DFT results

r2SCAN+rVV10 predicts that YO(NO3) [Pcca] has a vibrational contribution to the free energy at 50 K of 94 meV/atom, a vibrational contribution to the free energy at 100 K of 93 meV/atom, a vibrational contribution to the free energy at 200 K of 84 meV/atom, a vibrational contribution to the free energy at 298 K of 69 meV/atom, a vibrational contribution to the free energy at 600 K of -9 meV/atom and a vibrational contribution to the free energy at 1000 K of -164 meV/atom. r²SCAN gives Ba3ScIrO6 [R-3c] a vibrational contribution to the free energy at 50 K of 52 meV/atom, a vibrational contribution to the free energy at 100 K of 50 meV/atom, a vibrational contribution to the free energy at 200 K of 37 meV/atom, a vibrational contribution to the free energy at 298 K of 16 meV/atom, a vibrational contribution to the free energy at 600 K of -87 meV/atom and a vibrational contribution to the free energy at 1000 K of -282 meV/atom. r²SCAN predicts that Cs3Mo2O6F3 [P63/mmc] has a vibrational contribution to the free energy at 50 K of 55 meV/atom, a vibrational contribution to the free energy at 100 K of 50 meV/atom, a vibrational contribution to the free energy at 200 K of 32 meV/atom, a vibrational contribution to the free energy at 298 K of 5 meV/atom, a vibrational contribution to the free energy at 600 K of -115 meV/atom and a vibrational contribution to the free energy at 1000 K of -330 meV/atom. r²SCAN predicts that FrK4F5 [C2/m] has a vibrational contribution to the free energy at 50 K of 26 meV/atom, a vibrational contribution to the free energy at 100 K of 21 meV/atom, a vibrational contribution to the free energy at 200 K of -1 meV/atom, a vibrational contribution to the free energy at 298 K of -34 meV/atom, a vibrational contribution to the free energy at 600 K of -180 meV/atom and a vibrational contribution to the free energy at 1000 K of -433 meV/atom. r2SCAN+rVV10 gives cubic CsCdCl3 [Pm-3m] a vibrational contribution to the free energy at 50 K of 20 meV/atom, a vibrational contribution to the free energy at 100 K of 12 meV/atom, a vibrational contribution to the free energy at 200 K of -17 meV/atom, a vibrational contribution to the free energy at 298 K of -58 meV/atom, a vibrational contribution to the free energy at 600 K of -226 meV/atom and a vibrational contribution to the free energy at 1000 K of -510 meV/atom. r²SCAN gives Zr3Fe [C2/m] a vibrational contribution to the free energy at 50 K of 25 meV/atom, a vibrational contribution to the free energy at 100 K of 21 meV/atom, a vibrational contribution to the free energy at 200 K of -1 meV/atom, a vibrational contribution to the free energy at 298 K of -34 meV/atom, a vibrational contribution to the free energy at 600 K of -179 meV/atom and a vibrational contribution to the free energy at 1000 K of -431 meV/atom. r2SCAN+rVV10 predicts that Pt2Te3 [R-3m] has a vibrational contribution to the free energy at 50 K of 23 meV/atom, a vibrational contribution to the free energy at 100 K of 17 meV/atom, a vibrational contribution to the free energy at 200 K of -7 meV/atom, a vibrational contribution to the free energy at 298 K of -43 meV/atom, a vibrational contribution to the free energy at 600 K of -198 meV/atom and a vibrational contribution to the free energy at 1000 K of -462 meV/atom. r2SCAN+U predicts that gamma-Fe2WO6 has a vibrational contribution to the free energy at 50 K of 70 meV/atom, a vibrational contribution to the free energy at 100 K of 69 meV/atom, a vibrational contribution to the free energy at 200 K of 61 meV/atom, a vibrational contribution to the free energy at 298 K of 47 meV/atom, a vibrational contribution to the free energy at 600 K of -33 meV/atom and a vibrational contribution to the free energy at 1000 K of -194 meV/atom. r2SCAN+rVV10 gives ZrSnS3 [Pnma] a vibrational contribution to the free energy at 50 K of 35 meV/atom, a vibrational contribution to the free energy at 100 K of 31 meV/atom, a vibrational contribution to the free energy at 200 K of 12 meV/atom, a vibrational contribution to the free energy at 298 K of -17 meV/atom, a vibrational contribution to the free energy at 600 K of -147 meV/atom and a vibrational contribution to the free energy at 1000 K of -379 meV/atom. r2SCAN+rVV10 predicts that CsCuS [Cmcm] has a vibrational contribution to the free energy at 50 K of 24 meV/atom, a vibrational contribution to the free energy at 100 K of 16 meV/atom, a vibrational contribution to the free energy at 200 K of -13 meV/atom, a vibrational contribution to the free energy at 298 K of -53 meV/atom, a vibrational contribution to the free energy at 600 K of -219 meV/atom and a vibrational contribution to the free energy at 1000 K of -499 meV/atom. r²SCAN predicts that Y4Zr3O12 [P-1] has a vibrational contribution to the free energy at 50 K of 64 meV/atom, a vibrational contribution to the free energy at 100 K of 62 meV/atom, a vibrational contribution to the free energy at 200 K of 54 meV/atom, a vibrational contribution to the free energy at 298 K of 38 meV/atom, a vibrational contribution to the free energy at 600 K of -47 meV/atom and a vibrational contribution to the free energy at 1000 K of -216 meV/atom. r²SCAN predicts that Rb3PdH5 [P4/mbm] has a vibrational contribution to the free energy at 50 K of 97 meV/atom, a vibrational contribution to the free energy at 100 K of 92 meV/atom, a vibrational contribution to the free energy at 200 K of 74 meV/atom, a vibrational contribution to the free energy at 298 K of 49 meV/atom, a vibrational contribution to the free energy at 600 K of -60 meV/atom and a vibrational contribution to the free energy at 1000 K of -252 meV/atom. r²SCAN predicts that Sc4SbN3 [P63/mmc] has a vibrational contribution to the free energy at 50 K of 59 meV/atom, a vibrational contribution to the free energy at 100 K of 58 meV/atom, a vibrational contribution to the free energy at 200 K of 49 meV/atom, a vibrational contribution to the free energy at 298 K of 33 meV/atom, a vibrational contribution to the free energy at 600 K of -55 meV/atom and a vibrational contribution to the free energy at 1000 K of -229 meV/atom. r²SCAN predicts that scheelite-type NaIO4 [I41/a] has a vibrational contribution to the free energy at 50 K of 63 meV/atom, a vibrational contribution to the free energy at 100 K of 61 meV/atom, a vibrational contribution to the free energy at 200 K of 48 meV/atom, a vibrational contribution to the free energy at 298 K of 26 meV/atom, a vibrational contribution to the free energy at 600 K of -75 meV/atom and a vibrational contribution to the free energy at 1000 K of -264 meV/atom. r²SCAN predicts that Ag6(PF6)F6 [R-3] has a vibrational contribution to the free energy at 50 K of 43 meV/atom, a vibrational contribution to the free energy at 100 K of 37 meV/atom, a vibrational contribution to the free energy at 200 K of 15 meV/atom, a vibrational contribution to the free energy at 298 K of -17 meV/atom, a vibrational contribution to the free energy at 600 K of -153 meV/atom and a vibrational contribution to the free energy at 1000 K of -391 meV/atom. r²SCAN gives CaAgF4 [I4/mcm] a vibrational contribution to the free energy at 50 K of 45 meV/atom, a vibrational contribution to the free energy at 100 K of 42 meV/atom, a vibrational contribution to the free energy at 200 K of 29 meV/atom, a vibrational contribution to the free energy at 298 K of 7 meV/atom, a vibrational contribution to the free energy at 600 K of -103 meV/atom and a vibrational contribution to the free energy at 1000 K of -306 meV/atom. r²SCAN gives EuTaO4 [C2/c] a vibrational contribution to the free energy at 50 K of 65 meV/atom, a vibrational contribution to the free energy at 100 K of 63 meV/atom, a vibrational contribution to the free energy at 200 K of 53 meV/atom, a vibrational contribution to the free energy at 298 K of 35 meV/atom, a vibrational contribution to the free energy at 600 K of -55 meV/atom and a vibrational contribution to the free energy at 1000 K of -231 meV/atom. r²SCAN gives calcium-ferrite-type CaGa2O4 a vibrational contribution to the free energy at 50 K of 67 meV/atom, a vibrational contribution to the free energy at 100 K of 66 meV/atom, a vibrational contribution to the free energy at 200 K of 59 meV/atom, a vibrational contribution to the free energy at 298 K of 45 meV/atom, a vibrational contribution to the free energy at 600 K of -34 meV/atom and a vibrational contribution to the free energy at 1000 K of -194 meV/atom. r2SCAN+U gives K2SrNi(NO2)6 [Fm-3] a vibrational contribution to the free energy at 50 K of 86 meV/atom, a vibrational contribution to the free energy at 100 K of 83 meV/atom, a vibrational contribution to the free energy at 200 K of 70 meV/atom, a vibrational contribution to the free energy at 298 K of 50 meV/atom, a vibrational contribution to the free energy at 600 K of -47 meV/atom and a vibrational contribution to the free energy at 1000 K of -227 meV/atom. r2SCAN+U predicts that CoNbO4 [C2/m] has a vibrational contribution to the free energy at 50 K of 80 meV/atom, a vibrational contribution to the free energy at 100 K of 79 meV/atom, a vibrational contribution to the free energy at 200 K of 73 meV/atom, a vibrational contribution to the free energy at 298 K of 61 meV/atom, a vibrational contribution to the free energy at 600 K of -10 meV/atom and a vibrational contribution to the free energy at 1000 K of -158 meV/atom. r²SCAN gives Ba2GeO4 [P21/m] a vibrational contribution to the free energy at 50 K of 53 meV/atom, a vibrational contribution to the free energy at 100 K of 49 meV/atom, a vibrational contribution to the free energy at 200 K of 33 meV/atom, a vibrational contribution to the free energy at 298 K of 8 meV/atom, a vibrational contribution to the free energy at 600 K of -107 meV/atom and a vibrational contribution to the free energy at 1000 K of -315 meV/atom. r²SCAN gives AgCrTeO6 [Cc] a vibrational contribution to the free energy at 50 K of 70 meV/atom, a vibrational contribution to the free energy at 100 K of 69 meV/atom, a vibrational contribution to the free energy at 200 K of 60 meV/atom, a vibrational contribution to the free energy at 298 K of 44 meV/atom, a vibrational contribution to the free energy at 600 K of -39 meV/atom and a vibrational contribution to the free energy at 1000 K of -203 meV/atom. r²SCAN gives Ca2GaRuO6 [P21/c] a vibrational contribution to the free energy at 50 K of 64 meV/atom, a vibrational contribution to the free energy at 100 K of 63 meV/atom, a vibrational contribution to the free energy at 200 K of 55 meV/atom, a vibrational contribution to the free energy at 298 K of 40 meV/atom, a vibrational contribution to the free energy at 600 K of -45 meV/atom and a vibrational contribution to the free energy at 1000 K of -212 meV/atom. r²SCAN predicts that Fe2Co3Ge [P-3m1] has a vibrational contribution to the free energy at 50 K of 40 meV/atom, a vibrational contribution to the free energy at 100 K of 39 meV/atom, a vibrational contribution to the free energy at 200 K of 27 meV/atom, a vibrational contribution to the free energy at 298 K of 5 meV/atom, a vibrational contribution to the free energy at 600 K of -105 meV/atom and a vibrational contribution to the free energy at 1000 K of -309 meV/atom.